Crystal; Space group; Case; Theory; Remark; Calculated band gap [eV]
carbon diselenide (CSe2); Pa-3; at a pressure of 2 GPa; evGW0@PBEsol; -; 3.70
K2Zn2STeSe; Cm; fixed K2Cd2STeSe cell; HSE06; -; 2.40
Hf2Ti2Al3; P6/mmm; +1.5% [1-100] uniaxial strain; AM05; -; 0.00
C5N4; R3c; at a pressure of 3 GPa; GLLB-SC; -; 8.22
MgHF; Pmn2_1; -; evGW0@PBEsol; -; 8.06
TlOBr; Pmmn; -; evGW@r2SCAN; -; 1.52
Cs2LiIrO6; Fm-3m; -; HSE06; -; 1.38
In2GaPAs2; I-4m2; -; revTPSS; -; 0.18
Si2CN4; Aea2; -; HSE06; -; 5.79
Hf4CrC2N3; I4mm; -; HSE06; not the ground state; 0.00
Cu4Cd2HfSnS8; Amm2; +1.6% [100] uniaxial strain; PBEsol; -; 0.33
In3Al2Sb3As2; Cm; -; vdW-DF3-opt2; -; 0.00
Ag2ClI; P3m1; +1% uniaxial strain along [11-20]; HSE06; -; 1.65
Fe3CoPdCu; P3m1; -; PBEsol; -; 0.00
MnPd5Si; P4/mmm; +3.6% biaxial strain in the (001) plane; LDA; -; 0.00
LiFe2B2; I4/mmm; on the lattice of MgFe2B2; HISS; -; 0.00
GeSb4S7; P-3m1; +1.5% biaxial strain in the (0001) plane, other dimensions held; r2SCAN0; -; 1.56
MgScAl6; P4/mmm; under biaxial strain of -0.5% in the (001) plane; MS-B86bl; -; 0.00
ZrTi4Ir; C2/m; (001) plane strained biaxially by +2.25%, remaining dimensions unchanged; BEEF-vdW; -; 0.00
Ru5Ge; Cmmm; fixed Ni5Ge cell; optPBE-vdW; -; 0.00
TaZr4W5; P4/mmm; -; LAK; -; 0.00
MoPd; R-3m; -; WC; -; 0.00
CaIrPb2; Cmcm; under biaxial strain of +2% in the (001) plane; SG4; -; 0.00
FeRh4CuGa2; P4/mmm; -; AM05; -; 0.00